Computed values

ordered Hf<sub>0.5</sub>Zr<sub>0.5</sub>O<sub>2</sub> (space group Pc, no. 7), hydrogen–lanthanum defect pair (H<sub>i</sub>–La<sub>Zr</sub>), atomically ordered alloy, global-minimum geometry for each charge state q
functional: DD-r2SCAN
remark: not checked against measurements
defect relaxation volume for q = 0: 14.3 Å3
slope of the defect formation energy versus biaxial strain in the (001) plane (tensile positive) for charge state 0: -290 meV/%
strain derivative of the defect formation energy under uniaxial tension along [100], charge state 0: -84 meV/%

monoclinic HfO2 (space group P21/c), N on O's site next to Sr on Hf's site, in its lowest form at each charge
functional: DD-r2SCAN
remark: not checked against measurements
trace of the relaxation volume tensor for q = +2, E<sub>F</sub> at the VBM: 11.7 Å3
defect relaxation volume in charge state +2 at E<sub>F</sub> = E<sub>CBM</sub>: 14.2 Å3

α-alumina (space group R-3c, no. 167), magnesium–carbon defect pair (Mg<sub>Al</sub>–C<sub>O</sub>), lowest-energy configuration for each charge state
functional: DFT-HSE06
remark: not checked against measurements
trace of the relaxation volume tensor for q = -1, E<sub>F</sub> at the VBM: 10.1 Å3
defect relaxation volume in charge state -1 at E<sub>F</sub> = E<sub>CBM</sub>: 1.9 Å3

monoclinic ZrO2 (space group P21/c), C on O's site next to La on Zr's site, in its lowest form at each charge
functional: DFT-HSE06
remark: not checked against measurements
defect relaxation volume for q = 0: 19.3 Å3

bixbyite indium oxide (space group Ia-3, no. 206), molybdenum–aluminum defect pair (Mo<sub>In</sub>–Al<sub>In</sub>), lowest-energy configuration for each charge state
functional: DFT-r2SCAN
remark: not checked against measurements
trace of the relaxation volume tensor for q = +1, E<sub>F</sub> at the VBM: -15.3 Å3
defect relaxation volume in charge state +1 at E<sub>F</sub> = E<sub>CBM</sub>: -9.9 Å3

wurtzite gallium nitride, vacancy–iron defect pair (V<sub>Ga</sub>–Fe<sub>Ga</sub>), lowest-energy configuration for each charge state
functional: DFT-r2SCAN
remark: the spin is unsure; not checked against measurements
defect relaxation volume for q = 0: 2.1 Å3
slope of the defect formation energy versus biaxial strain in the (001) plane (tensile positive) for charge state 0: -53 meV/%
dE_f/dε for uniaxial stress ∥ [100] (ε > 0 in tension, q = 0, min. over orientations): -21 meV/%
rate of change of the formation energy with uniaxial-stress tensile strain along [100], q = 0, highest value over orientations: -11 meV/%

hexagonal vanadium nitride (VN) (space group P-6m2, no. 187), Cl<sub>i</sub> migration, Cl on the N site with that atom kicked out in the ground state, at the highest saddle point for 3D diffusion, where Cl has 3 N and 4 V neighbors
functional: DFT-r2SCAN
remark: rough, from a coarse k-mesh
defect relaxation volume: 20.0 Å3

4H-silicon carbide (space group P6<sub>3</sub>mc, no. 186), vanadium replacing silicon next to magnesium replacing silicon, lowest-energy configuration for each charge state
functional: DD-r2SCAN
remark: not checked against measurements
trace of the relaxation volume tensor for q = -1, E<sub>F</sub> at the VBM: 9.6 Å3
defect relaxation volume in charge state -1 at E<sub>F</sub> = E<sub>CBM</sub>: 9.1 Å3
formation energy shift per percent of tensile biaxial (001) strain, q = -1, at E<sub>F</sub> = E<sub>V</sub>: -272 meV/%
strain sensitivity of the defect formation energy under [100] uniaxial tensile stress, signed minimum over orientations (q = -1, Fermi level at VBM): -111 meV/%
max ∂E<sub>form</sub>/∂ε for [100] uniaxial stress, tension positive, maximum taken over orientations, charge state q = -1, ε<sub>F</sub> = VBM: -107 meV/%

wurtzite aluminum nitride, zirconium–beryllium defect pair (Zr<sub>Al</sub>–Be<sub>Al</sub>), lowest-energy configuration for each charge state
functional: DD-r2SCAN
remark: not checked against measurements
defect relaxation volume for q = 0: 3.7 Å3
slope of the defect formation energy versus biaxial strain in the (001) plane (tensile positive) for charge state 0: -166 meV/%
dE_f/dε for uniaxial stress ∥ [100] (ε > 0 in tension, q = 0, min. over orientations): -61 meV/%
rate of change of the formation energy with uniaxial-stress tensile strain along [100], q = 0, highest value over orientations: -56 meV/%

α-quartz silica, hafnium–boron defect pair (Hf<sub>Si</sub>–B<sub>Si</sub>), lowest-energy configuration for each charge state
functional: DFT-r2SCAN
remark: not checked against measurements
defect relaxation volume for q = 0: 7.1 Å3

β-silicon nitride (space group P6<sub>3</sub>/m, no. 176), hydrogen–magnesium defect pair (H<sub>i</sub>–Mg<sub>Si</sub>), lowest-energy configuration for each charge state
functional: DFT-r2SCAN
remark: the pair may not be bound; not checked against measurements
trace of the relaxation volume tensor for q = -3, E<sub>F</sub> at the VBM: 14.7 Å3
defect relaxation volume in charge state -3 at E<sub>F</sub> = E<sub>CBM</sub>: 7.8 Å3
formation energy shift per percent of tensile biaxial (001) strain, q = -3, at E<sub>F</sub> = E<sub>V</sub>: -378 meV/%
strain sensitivity of the defect formation energy under [100] uniaxial tensile stress, signed minimum over orientations (q = -3, Fermi level at VBM): -159 meV/%
max ∂E<sub>form</sub>/∂ε for [100] uniaxial stress, tension positive, maximum taken over orientations, charge state q = -3, ε<sub>F</sub> = VBM: -44 meV/%